DFT results

We ran MS0 on Li2RaGeTe4 (I-42m) and found that its hole mass (harmonic mean over directions) is 0.604 m_e.
We ran r2SCAN on Ge1 S2 (P21/c, no. 14) (remark: doubtful) and found that its hole mass (harmonic mean over directions) is 0.830 m_e.
When Al1 Ga1 S3 (Cmc21, no. 36) is calculated with TASK, the hole mass (harmonic mean over directions) is 1.378 m_e.
When As1 S1 Se2 Tl3 (Cm, no. 8) is calculated with TASK (remark: doubtful), the hole mass (harmonic mean over directions) is 0.566 m_e.
When BaBiSbB2O7 (R3) is calculated with r2SCAN, the hole mass (harmonic mean over directions) is 1.260 m_e.
When Ag2 Se2 Sn1 Te1 (Cmc21, no. 36) is calculated with r2SCAN (remark: doubtful: the gap is so narrow that the bands may be inverted), the hole mass (harmonic mean over directions) is 0.365 m_e.
When In1 S1 (R-3m, no. 166) is calculated with r²SCAN+D3(BJ), the hole mass (harmonic mean over directions) is 0.337 m_e.
We ran LDA on an atomically thin sheet of Hf3 S8 Sn1 (P2/m, no. 10) (2 layers) and found that its hole mass (harmonic mean over directions) is 0.314 m_e.